First-principles data

GGA-PBE run on rutile VO2 (P42/mnm) finished: ρ = 4.615 g/cm3, mean distance to the closest neighbouring atom = 1.923 Å, a = 4.585 Å, unit-cell parameter c = 2.840 Å, ⟨dNN⟩ (V site, 6-fold coordination) = 1.930 Å [experiment: density = 4.65 g/cm³ (C4 (rutile type)), a = 4.555, c = 2.851 Å (rutile)]
GGA-PBE run on wurtzite ZnTe (P63mc) finished: ρ = 5.426 g/cm3, mean distance to the closest neighbouring atom = 2.675 Å, a = 4.360 Å, unit-cell parameter c = 7.175 Å, ⟨dNN⟩ (Zn site, 4-fold coordination) = 2.677 Å [experiment: a = 4.31, c = 7.09 Å (wurtzite, 298 K); ZnTe (zincblende, F-43m): density = 5.6 g/cm³ (300 K)]
GGA-PBEsol run on VSi5C6 (P3m1), spins alternating (0001) planes finished: ρ = 3.455 g/cm3, mean distance to the closest neighbouring atom = 1.892 Å
GGA-PBE run on SiO2 (P3221), at 9 GPa finished: ρ = 2.971 g/cm3, mean distance to the closest neighbouring atom = 1.616 Å, min. NN distance for Si = 1.616 Å [experiment: SiO2 (β-quartz (low-temperature form, trigonal), P3121) at ambient pressure: density = 2.65 g/cm³ (293 K)]
GGA-PBE run on ordered CdS0.8Se0.2 (Immm) finished: ρ = 5.963 g/cm3, mean distance to the closest neighbouring atom = 2.743 Å, a = 3.923 Å, lattice constant b = 5.559 Å, unit-cell parameter c = 19.64 Å, ⟨dNN⟩ (Cd site, 6-fold coordination) = 2.778 Å
GGA-PBEsol run on cubic perovskite CaCsF3, biaxially strained by +1% in the (001) plane finished: ρ = 4.165 g/cm3, mean distance to the closest neighbouring atom = 2.435 Å, shortest Ca–neighbor distance in the first coordination shell = 2.232 Å, longest center-to-vertex distance in the Ca coordination polyhedron = 2.266 Å, (001) out-of-plane strain = -0.484 %
GGA-PBE run on YLaLi6Sb4 (P2/m) finished: ρ = 4.700 g/cm3, mean distance to the closest neighbouring atom = 2.836 Å, a = 7.315 Å, lattice constant b = 4.600 Å, unit-cell parameter c = 7.944 Å, conventional unit cell angle β = 90.13 deg
GGA-PBEsol run on SnWO5 (Pmc21) finished: ρ = 5.517 g/cm3, mean distance to the closest neighbouring atom = 1.869 Å, a = 3.548 Å, lattice constant b = 5.151 Å, unit-cell parameter c = 12.60 Å, ⟨dNN⟩ (Sn site, 5-fold coordination) = 2.027 Å
GGA-PBEsol run on Ga3Ti2 (P4/m) finished: ρ = 6.670 g/cm3, mean distance to the closest neighbouring atom = 2.626 Å, a = 6.206 Å, unit-cell parameter c = 3.942 Å, ⟨dNN⟩ (Ti site, 12-fold coordination) = 2.787 Å [experiment: a = 6.284, c = 4.01 Å (Ga3Ti2 type (tP10), X-ray powder diffraction)]
r²SCAN run on Ga3Zr (Pm-3m) finished: ρ = 7.281 g/cm3, mean distance to the closest neighbouring atom = 2.893 Å, a = 4.092 Å, ⟨dNN⟩ (Zr site, 12-fold coordination) = 2.893 Å
GGA-PBE run on RuZr2N3 (P-3m1) finished: ρ = 8.041 g/cm3, mean distance to the closest neighbouring atom = 2.219 Å, a = 3.290 Å, unit-cell parameter c = 7.172 Å, ⟨dNN⟩ (Ru site, 6-fold coordination) = 2.153 Å
GGA-PBEsol run on ordered Cd0.5Mg0.5Pt2 (P-6) finished: ρ = 16.23 g/cm3, mean distance to the closest neighbouring atom = 2.785 Å, a = 4.854 Å, unit-cell parameter c = 4.598 Å, ⟨dNN⟩ (Cd site, 12-fold coordination) = 2.812 Å